With transition-state theory on HSE06-D3(BJ)//r2SCAN+rVV10, we obtain for bis(ethylcyclopentadienyl)ruthenium adsorbed on a full inhibitor layer of butyl(dimethylamino)dimethylsilane (bound by SiMe2(nBu)(NMe2) + H* → SiC6H15* + C2H7N; 0.7 per nm²) on methylated a-SiO₂ slab modeling SiOCH, bearing 2.8 Si-CH₃ groups and 1.4 OH groups per nm² (1.45 nm² supercell, gas pressure 10 Pa) (remark: not checked against measurements; one patch of a glass that a learned potential made; the slab may have a lower form; with estimated vibrations) a common logarithm of the fraction of sites occupied by the intact molecule at equilibrium at 250 °C, disregarding reactions of -7.7.